Computed values

Within hybrid DFT (HSE06), a (010) slab of Au6Ag5Ge (C2/m) (8.6 Å thick film) is found to have a DOS within ~0.2 eV of EF of 0.288 states/eV per atom.
NpCuPO (P4/nmm) was studied in SevenNet-0 (machine-learned potential), where its E_form equals -1.6 eV atom⁻¹.
A (100) slab of SrO3 (Aea2) (17.6 Å thick film) was studied in mBEEF, where its CBM depth below vacuum equals 1.3 eV.
TaNi7 (P-6m2) was studied in optB88-vdW, where its DOS within ~0.4 eV of EF equals 1.407 states/eV per atom.
Rb2SnBrCl5 (I4mm) was studied in PET-OMat-S+D3(BJ) (machine-learned potential), where its G_VRH equals 7.08 GPa, its E_VRH equals 18.28 GPa, its highest Gamma-point phonon wavenumber of the calculated cell equals 291.4 cm⁻¹, its alloy formation enthalpy from the Fm-3m parent compounds Rb2SnBr6 and Rb2SnCl6 equals 2.854 meV atom⁻¹, its Hill-averaged Poisson ratio equals 0.291 and its polycrystalline longitudinal sound velocity equals 2.671 km s⁻¹.
Within DFT-PBEsol, a neutral Zn vacancy in BaCaZn2Ga2 (P-3m1) (24-atom cell, from the pure elements) (remark: doubtful) is found to have a defect formation energy of 1.2 eV.
A (100) slab of HfRhAl (Pnma) (12.6 Å thick film) was studied in hybrid DFT (HSE06) (remark: doubtful: it includes the strain energy of another functional's geometry), where its surface energy γ equals 2.0 J/m^2.
Within DFT-PBEsol, F substituting for O (6-fold site) in Ca6PtO8 (Fm-3m) (1 in 32) (remark: doubtful) is found to have a total spin moment per cell of 0.232 μ_B and a highest spin magnetic moment among all atomic sites of 0.028 μ_B.
A (311) slab of Cu3Au-type CrPt3 (3.5 Å thick film) was studied in HISS (remark: doubtful: it includes the strain energy of another functional's geometry), where its surface energy γ equals 1.9 J/m^2.
A (001) slab of yttrium disulfide (P21/c) (11.6 Å thick film) was studied in optB86b-vdW, where its computed Eg equals 1.4 eV.
Within DFT-PBEsol, Mn3CuFe2Ge6 (C2/m) is found to have a V/N of 14 Å^3/atom.
A Fe dopant on a Ni site in ZrNi4Cu (F-43m) (substitution level 1/16) was studied in WC, where its DOS within ~0.4 eV of EF equals 0.727 states/eV per atom, its degree of spin polarisation around EF equals -13.83 %, its total spin moment per cell equals 3.438 μ_B and its highest spin magnetic moment among all atomic sites equals 2.256 μ_B.
Within r2SCAN+rVV10, a Pb dopant on a Ge site in post-perovskite magnesium metagermanate (Cmcm) (substitution level 1/6) is found to have an energy of substitution of 3.7 eV.
A (10-10) film of ScPd2Sn (about 12 Å thick (on the ordered crystal's own axes), with Ni for the outermost Pd) was studied in DFT-PBEsol, where its mean nearest-neighbour (NN) spacing equals 2.549 Å, its distance between the outermost atomic planes equals 9.478 Å and its distance from a substituted site to the nearest host atom in the film equals 2.470 Å.
Within HSEsol, a neutral Sb interstitial in Zr5Sb3 (P63/mcm) (48-atom cell) is found to have a DOS within ~0.4 eV of EF of 0.610 states/eV per atom.
Within mBEEF, a Sn dopant on a Nb site in ScNbAs (P4/nmm) (substitution level 1/8) is found to have a DOS within ~0.4 eV of EF of 0.603 states/eV per atom.